Calculated properties

We ran DFT (r2SCAN) on the (001) surface of TiV3 [P4/nmm] and found that its electron work function is 3.69 eV. When the Mn₂CoB₂(131) surface [Cmmm] is calculated with DFT (r2SCAN), the electron work function is 4.22 eV. When the (100) surface of LiMg3Hg [Cmcm] is calculated with DFT (r2SCAN), the electron work function is 3.91 eV. When the CaCu5-type YNi₅(213̄1) surface is calculated with DFT (r2SCAN), the electron work function is 4.09 eV. When the MnIrSi(100) surface [Pnma] is calculated with DFT (r2SCAN), the electron work function is 3.94 eV. When the (121) surface of RhZn4 [I4/m] is calculated with DFT (r2SCAN), the electron work function is 4.64 eV. When the TiV₂Cr(013) surface [Immm] is calculated with DFT (r2SCAN), the electron work function is 3.76 eV. We ran DFT (r2SCAN) on the Cu3Au-type PtCu₃(110) surface and found that its electron work function is 4.71 eV. We ran DFT (r2SCAN) on the LaPt₂B(112̄2) surface [P6₂22] and found that its electron work function is 3.45 eV. We ran DFT (r2SCAN) on the Ti₃Co₄Cu(101̄1) surface [R3̄m] and found that its electron work function is 4.09 eV. When the CaHg₅In₂(114) surface [I4/mmm] is calculated with DFT (r2SCAN), the electron work function is 3.86 eV. When the V₆C₂N(0001) surface [P3̄1m] is calculated with DFT (r2SCAN), the electron work function is 4.84 eV. When the Mn₂Co₃Ga(010) surface [Cmmm] is calculated with DFT (r2SCAN), the electron work function is 4.59 eV. We ran r2SCAN+rVV10 on the orthorhombic molybdenum monoboride(111) surface and found that its electron work function is 4.83 eV. When the CaPdSn₂(130) surface [Cmcm] is calculated with DFT (r2SCAN), the electron work function is 3.71 eV. We ran DFT (PBEsol) on the Li₂SrAg₂(111) surface [P4/mmm] and found that its electron work function is 3.20 eV. When the SrAlSi(112̄2) surface [P6̄m2] is calculated with DFT (r2SCAN), the electron work function is 3.51 eV. We ran DFT (r2SCAN) on the Hf₄AlP(112) surface [I422] and found that its electron work function is 3.70 eV. When the LaMn₂Si₂(105) surface [I4/mmm] is calculated with DFT (r2SCAN), the electron work function is 3.46 eV. When a (001)-oriented surface of WGe₂ (tungsten digermanide) [Pnma] is calculated with DFT (r2SCAN), the electron work function is 4.72 eV. When the (11-24) surface of LuTiB4 [P6/mmm] is calculated with DFT (r2SCAN), the electron work function is 3.74 eV. We ran DFT (r2SCAN) on the ZrTiC(101) surface [C2/m] and found that its electron work function is 3.66 eV. When the orthorhombic tungsten phosphide(101) surface is calculated with DFT (r2SCAN), the electron work function is 4.72 eV. When the (013) surface of MgFeCo [Imma] is calculated with DFT (r2SCAN), the electron work function is 3.92 eV. When the In₃Se₂(011̄5) surface [R3̄m] is calculated with r2SCAN+rVV10, the electron work function is 4.20 eV. We ran DFT (r2SCAN) on the NdMg₄Ga₂(131) surface [Cmmm] and found that its electron work function is 3.90 eV. When the Cu₂TeS₂(100) surface [C2/m] is calculated with r2SCAN+rVV10, the electron work function is 5.58 eV. We ran DFT (r2SCAN) on the Ag₅Sn₃(111) surface [Cmcm] and found that its electron work function is 4.31 eV. We ran r2SCAN+rVV10 on the Nb₅Al₂C₃(011̄8) surface [R3̄m] and found that its electron work function is 3.67 eV. When the (021) surface of Ba3Ag3Zn [Cmcm] is calculated with DFT (r2SCAN), the electron work function is 2.31 eV. We ran DFT (r2SCAN) on the HfMoO₄(010) surface [Cmmm] and found that its electron work function is 4.13 eV. We ran DFT (r2SCAN) on the Sc₄GaS₃(011̄8) surface [R3̄m] and found that its electron work function is 3.10 eV.